Computed values

Formula, Case, Theory, Remark, Result
(110) face of molybdenum with a half monolayer of atomic oxygen adsorbed in threefold hollow positions (2×1 periodicity), "reaction MoO2Cl2 → MoO2Cl* + Cl* at a full inhibitor layer of butanethiol (bound by BuSH → C4H9S* + ½ H2; 5.0 per nm²), 1.82 nm² cell", optB88-vdW//r²SCAN+rVV10, "not checked against measurements; from a constrained structure, not a true saddle; the inhibitors move aside, over an unknown barrier; the top may be a constrained point on the way into the layer", "energy of the transition state with respect to the separated reactants 0.35 eV; shift of the transition-state energy by the inhibitor, inhibited less uninhibited surface, each at its best site 2.09 eV"
"amorphous MoO3, OH coverage 4.1 nm⁻² (native MoOx model)", "MoCl5 adsorbed on a full inhibitor layer of acetic acid (bound by AcOH + OH* → C2H3O2* + H2O; 4.1 per nm²), less one molecule per cell,, 1.46 nm² cell, gas at 10 Pa", transition-state theory on rev-vdW-DF2//r²SCAN+rVV10, not checked against measurements; a structure isn't fully relaxed; one patch of a glass that a learned potential made; the reference layer relaxed to a lower form; with estimated vibrations, "log10(θ) at adsorption-desorption equilibrium for the intact molecule, 400 °C, reactions ignored -7.7"
clean (110) surface of tungsten, "MoOF4 adsorbed on a full inhibitor layer of aniline (bound by aniline → C6H6N* + ½ H2; 2.7 per nm²), less one molecule per cell,, 1.48 nm² cell", optB88-vdW//r²SCAN+rVV10, not checked against measurements, E_ads of the molecule (negative = bound) -3.98 eV
bare TiN(100), "bis(ethylcyclopentadienyl)ruthenium adsorbed on a full inhibitor layer of 1-octanethiol (bound by OctSH → C8H17S* + ½ H2; 5.6 per nm²), less one molecule per cell,, 1.78 nm² cell", optB88-vdW//r²SCAN+rVV10, not checked against measurements; the reference layer relaxed to a lower form, E_ads of the molecule (negative = bound) -0.79 eV
amorphous Al2O3 with 7.2 OH per nm², "reaction O-H* + MoO2Cl2 → O-MoO2Cl* + HCl at a full inhibitor layer of (dimethylamino)dimethyl(octyl)silane (bound by SiMe2(nOct)(NMe2) + H* → SiC10H23* + C2H7N; 2.7 per nm²), 1.11 nm² cell, gas at 10 Pa", transition-state theory on r²SCAN+rVV10, not checked against measurements; an unconfirmed saddle; one patch of a glass that a learned potential made; the slab has a lower form; with estimated vibrations, "E_a(from adsorbed state, 400 °C) in the Arrhenius rate law 1.18 eV; log₁₀ of the Arrhenius prefactor for the surface reaction starting from the adsorbed state, in s⁻¹, at 400 °C 10.7; base-10 logarithm of the unimolecular rate constant from the adsorbed state in s⁻¹ at 400 °C 1.9; log10 of the probability of reaction per gas-surface collision at 400 °C -10.9"
"NH2/NH-terminated amorphous Si3N4 (4.3 NH2/nm², 4.3 NH/nm²)", "bis(ethylcyclopentadienyl)ruthenium adsorbed on a full inhibitor layer of pinacolborane (bound by HBpin + H* → BC6H12O2* + H2; 1.7 per nm²), 1.16 nm² cell, gas at 10 Pa", transition-state theory on HSE06-D3(BJ)//r²SCAN+rVV10, not checked against measurements; one patch of a glass that a learned potential made; the slab has a lower form; with estimated vibrations, "log10(θ) at adsorption-desorption equilibrium for the intact molecule, 250 °C, reactions ignored -7.7"
bare Ru(0001), "reaction Ru(tmm)(CO)3 → C7H5O3Ru* + H* (by C-H scission; Ru(tmm)(CO)3 = tricarbonyl(trimethylenemethane)ruthenium) at a full inhibitor layer of (dimethylamino)dimethyl(octyl)silane (bound by SiMe2(nOct)(NMe2) → SiC12H28N* + ½ H2; 1.9 per nm²), less one molecule per cell,, 1.57 nm² cell", rev-vdW-DF2//r²SCAN+rVV10, not checked against measurements; the reference layer relaxed to a lower form; the top may be a constrained point on the way into the layer, "energy of the transition state with respect to the separated reactants -0.38 eV; shift of the transition-state energy by the inhibitor, inhibited less uninhibited surface, each at its best site 2.65 eV"
amorphous SiO2 film surface with an areal OH density of 4.1/nm², "GaCl3 adsorbed on a full inhibitor layer of (dimethylamino)trimethylsilane (bound by SiMe3(NMe2) + H* → SiC3H9* + C2H7N; 2.8 per nm²), less one molecule per cell,, 1.45 nm² cell", transition-state theory on ωB97M-V//r²SCAN+rVV10, not checked against measurements; one patch of a glass that a learned potential made; the slab has a lower form; with estimated vibrations, "Arrhenius parameter E_a of molecular desorption at 250 °C 1.13 eV; 150 °C rate constant for desorption as the intact molecule, as log10(k/s⁻¹) 4.4; 250 °C rate constant for desorption as the intact molecule, as log10(k/s⁻¹) 7.0; 350 °C rate constant for desorption as the intact molecule, as log10(k/s⁻¹) 8.7"
"O-MoH(C5H5)2*-modified a-Ta2O5 (4.7 OH per square nanometre), the chemisorbed product of O-H* + MoCp2H2 → O-MoH(C5H5)2* + H2", "H2 adsorbed, 1.27 nm² cell, gas at 10 Pa", transition-state theory on r²SCAN+rVV10, not checked against measurements; one patch of a glass that a learned potential made; the precursor's own reaction is doubtful; the slab has a lower form, "log10(θ) at adsorption-desorption equilibrium for the intact molecule, 250 °C, reactions ignored -7.8"
clean (111) surface of copper, "tetrakis(dimethylamido)hafnium adsorbed on a full inhibitor layer of octylphosphonic acid (bound by OctPO3H2 → PC8H18O3* + ½ H2; 5.4 per nm²), 1.48 nm² cell", r²SCAN+rVV10, not checked against measurements, E_ads of the molecule (negative = bound) -0.55 eV
amorphous HfO2 film surface with an areal OH density of 6.7/nm², "GaCl3 adsorbed on a full inhibitor layer of aniline (bound by aniline + OH* → C6H6N* + H2O; 4.2 per nm²), less one molecule per cell,, 1.19 nm² cell, gas at 10 Pa", transition-state theory on r²SCAN+rVV10, not checked against measurements; one patch of a glass that a learned potential made; with estimated vibrations, "log10(θ) at adsorption-desorption equilibrium for the intact molecule, 250 °C, reactions ignored -2.2"
bare C54 TiSi2(001) surface, "reaction C4H9S* + H2 → BuSH + H* at a full inhibitor layer of butanethiol (bound by BuSH → C4H9S* + H*; 5.1 per nm²), 1.57 nm² cell", RPBE//r²SCAN+rVV10, r2SCAN+rVV10 missed its lab check on layers' densities and losses; a higher saddle may lie on the way; the slab has a lower form, activation barrier from the adsorbed state 0.96 eV; energy of the transition state with respect to the separated reactants 0.97 eV
bare CoSi2(111) with the surface stacking sequence Si/Co/Si, "MoCl5 adsorbed on a full inhibitor layer of aniline (bound by aniline → C6H6N* + H*; 3.6 per nm²), less one molecule per cell,, 1.10 nm² cell", transition-state theory on optB88-vdW//r²SCAN+rVV10, not checked against measurements; with estimated vibrations, "Arrhenius parameter E_a of molecular desorption at 400 °C 1.95 eV; 250 °C rate constant for desorption as the intact molecule, as log10(k/s⁻¹) 0.1; 400 °C rate constant for desorption as the intact molecule, as log10(k/s⁻¹) 4.3; 550 °C rate constant for desorption as the intact molecule, as log10(k/s⁻¹) 6.9"
bare TiC(100), "reaction Ru(tmm)(CO)3 → C7H5O3Ru* + H* (by C-H scission; Ru(tmm)(CO)3 = tricarbonyl(trimethylenemethane)ruthenium), 1.21 nm² cell, gas at 10 Pa", transition-state theory on rev-vdW-DF2//r²SCAN+rVV10, "this method missed its lab check on sticking probabilities; a lower, reacted state exists; with estimated vibrations", base-10 logarithm of the unimolecular rate constant from the adsorbed state in s⁻¹ at 250 °C -2.0
(0001)-oriented 4H-SiC whose topmost Si atoms each carry one OH, "(1-ethyl-1,4-cyclohexadiene)(ethylbenzene)ruthenium adsorbed, 0.98 nm² cell", transition-state theory on HSE06-D3(BJ)//r²SCAN+rVV10, not checked against measurements; crowded by its periodic images; on the hexagonally stacked one of this polytype's two terraces, "Arrhenius parameter E_a of molecular desorption at 250 °C 0.82 eV; 150 °C rate constant for desorption as the intact molecule, as log10(k/s⁻¹) 8.3; 250 °C rate constant for desorption as the intact molecule, as log10(k/s⁻¹) 10.2; 350 °C rate constant for desorption as the intact molecule, as log10(k/s⁻¹) 11.4; 450 °C rate constant for desorption as the intact molecule, as log10(k/s⁻¹) 12.3"
"clean NiSi(010) (Pnma setting, b the shortest axis)", "reaction MoF6 → MoF5* + F*, 1.13 nm² cell", optB88-vdW//r²SCAN+rVV10, not checked against measurements; the slab has a lower form, ΔE_rxn (separated reactants → adsorbed products) -2.49 eV